Calculated properties

Pt3Y2Ca in P4/mmm, no. 123 by AM05 => mean atomic volume 21 Å³ per atom
Ga2In3N4As in R3m, no. 160, +0.75% uniaxial strain along [0001] by HSE06 => mean atomic volume 16 Å³ per atom
Sr2CdSi in Amm2 by r2SCAN-L => mean atomic volume 32 Å³ per atom
Ga5Al3C2O8 in P1, no. 1 by PBEsol => mean atomic volume 13 Å³ per atom